First-principles data

* HF + Si(OH)₃(OHfF₃) → Si(OH)₄ + HfF₄ (in water), undissociated molecules at 1 mol/L in pure water, no explicit solvent: PBE0-D3(BJ)/SMD//B3LYP-D4 (remark: checked against only a few measurements; the continuum hydrates HF too weakly) free energy of reaction ΔGr (T = 25 °C) -35.3 kJ/mol
* BF2 adsorbed on Mo(111): optB88-vdW//rev-vdW-DF2 (remark: the same calculation in rev-vdW-DF2 missed its lab check) formation energy (gas-phase references: HF, BH₃, H₂) -3.70 eV
* sphalerite-structure GaN:(Zn,Zr) with 8.33 at.% Zn and 8.33 at.% Zr relative to all cations, stress-free, one quasi-random Ga40Zn4Zr4N48 cell: r²SCAN+rVV10 (remark: not checked against measurements) a-axis length 4.538 Å
* TiO₂ in the rutile structure, (001) film strained 50% of the way to the lattice of RhO2, space group P42/mnm: r²SCAN+rVV10 (remark: not checked against measurements) mean bond distance around Ti 1.946 Å, length of the shortest bond to any titanium atom 1.946 Å, ECoN(Ti) 6, maximum Ti displacement from the ideal position 0.00 Å, maximum O displacement from the ideal position 0.01 Å
* bixbyite In2O3 (space group Ia-3), Ca on In's site, charge 0, spin 1/2, on the In site with 6 O at a mean 2.18 Å, about C1 symmetry, nucleus: In with 6 O at 2.13 to 2.29 Å, 4.83 Å from the atom with the most spin: r²SCAN on HSE06 geometries (remark: a lower, rearranged state exists; the isotropic part lacks core polarization) ¹¹⁵In isotropic hyperfine constant -70.6 MHz, axial component of the ¹¹⁵In hyperfine tensor, (A∥ − a_iso)/2 1.82 MHz
* [Mg(C₂H₄O₇P₂)(H₂O)₄]²⁻(aq), octahedral, singlet, ligand bound by 2 phosphoryl O, protonated at alcohol O; ligand, in any protonation state: 1-hydroxyethane-1,1-diphosphonate: B3LYP-D4/C-PCM with no outer waters highest normal-mode frequency (harmonic) 3842 cm^-1
* the gas-phase dissociative electron attachment e⁻ + WOBr2 → WOBr + Br⁻: B2GP-PLYP-D3(BJ)//ωB97X-D3(BJ) (remark: not checked against measurements; a ground state's spin is unsure) reaction threshold energy from thermochemistry at 0 K 0.93 eV
* gas-phase dissociation Zn(allyl)2 → Zn(allyl) + allyl: r²SCAN-D4//ωB97X-D3(BJ) (remark: not checked against measurements) BDE(0 K) 2.05 eV
* isolated neutral Na–Kr diatomic system, lowest electronic state found, spin-unrestricted: scalar-relativistic ωB97M-V (remark: unlike r2SCAN's) N↑ − N↓ at 0.3 Å separation 1
* aqueous conversion of [MoO2(C6H5O2)2] (distorted octahedral, singlet, ligand bound by 2 phenolic O and 2 phenolic OH, protonated at coordinated phenolic O ×2) to [MoO2(C6H5O2)(C6H6O2)(OH)] (octahedral, singlet, ligand bound by 1 phenolic O and 2 phenolic OH, protonated at coordinated phenolic O ×2 and phenolic O), balanced by liquid water; ligand, in any protonation state: catecholate: LC-ωPBE-D3(BJ)/SMD//B3LYP-D4 with no outer waters (remark: not checked against measurements) standard free energy change ΔG° at 25 °C 17.0 kJ/mol
* silanol-terminated alpha-quartz SiO₂(0001) (9.7 OH nm⁻², all geminal), ordered monolayer of the aminosilane C15H35NOSi (O-H* + R-SiMe2(NMe2) → O-SiMe2R* + HNMe2, R = 11-hydroxyundecyl), 2.44 molecules per nm², 2 per cell: optB88-vdW on rev-vdW-DF2 geometries (remark: not checked against measurements) monolayer formation energy per molecule from the uncoated substrate and the vapor (negative values favorable) -1.76 eV
* gaseous CrO2(NH2)2, name: diamidodioxochromium: ωB97M-V//ωB97X-D3(BJ) contribution of chromium 3d atomic orbitals to the molecular orbital holding the excess electron in the relaxed anion 63 %, contribution of oxygen 2p atomic orbitals to the molecular orbital holding the excess electron in the relaxed anion 18 %, contribution of nitrogen 2p atomic orbitals to the molecular orbital holding the excess electron in the relaxed anion 12 %, excess-electron orbital weight outside the occupied free-atom shells (relaxed anion) 5 %, √⟨r²⟩ of the excess-electron orbital at the anion's equilibrium structure 1.3 Å